{"formula": "scheelite SrWO4", "sg": "I41/a", "case": "-0.8% uniaxial strain along [110]", "xc": "r2SCAN", "calculated direct gap Eg,dir [eV]": 4.956}
{"formula": "Hf4C2SbP", "sg": "P-6m2", "xc": "PET-OMat-S (machine-learned potential)", "V/N [Å3/atom]": 16}